Al₆P₃AsSb₂ (space group P3m1) was studied in PBEsol, where its E_f equals -0.34 eV atom⁻¹.
FrCdICl2 (space group P4/mmm) was studied in LDA+SOC, where its E_f equals -1.46 eV atom⁻¹.
Ca₂CdO₃ (space group P3̄m1) was studied in LDA (remark: doubtful: it includes the strain energy of another functional's geometry), where its E_f equals -2.63 eV atom⁻¹.
Within LDA, Ti3IrRh2 (space group P4/mmm) (remark: doubtful: it includes the strain energy of another functional's geometry) is found to have an E_f of -0.77 eV atom⁻¹.
Rb₂CdI₃Cl (space group Immm) was studied in r2SCAN, where its E_f equals -1.54 eV atom⁻¹.
K2TiTaO6 (space group Fm-3m) was studied in SevenNet-l3i5 (machine-learned potential), where its E_f equals -2.45 eV atom⁻¹.
Y₂In₂SeS₅ (space group P1) was studied in SevenNet-0 (machine-learned potential), where its E_f equals -1.25 eV atom⁻¹.
Within r2SCAN, TaAu₂Cu (space group P4mm) is found to have an E_f of -0.01 eV atom⁻¹.
Within SCAN, MgTiNi₂ (space group Fm3̄m) is found to have an E_f of -0.35 eV atom⁻¹.
CuIrNi2Al4 (space group Pmm2) was studied in HSE06 (remark: doubtful: it includes the strain energy of another functional's geometry), where its E_f equals -0.71 eV atom⁻¹.
Within TPSS, CuAlTe2 (space group R3m) (remark: doubtful: it includes the strain energy of another functional's geometry) is found to have an E_f of -0.21 eV atom⁻¹.
Within WC, AlInGa₂As₃Sb (space group Amm2) is found to have an E_f of -0.21 eV atom⁻¹.
Within r²SCAN+D3(BJ), AgGaCl3Br (space group P1) (remark: doubtful: it includes the strain energy of another functional's geometry) is found to have an E_f of -1.07 eV atom⁻¹.
Within TM, CaYS₂ (space group P4/mmm) is found to have an E_f of -2.21 eV atom⁻¹.
Within rSCAN, YZr₂ (space group R3̄m) is found to have an E_f of 0.11 eV atom⁻¹.
Pb₂Zn₄S₅Se (space group R3m) was studied in r2SCAN, where its E_f equals -0.74 eV atom⁻¹.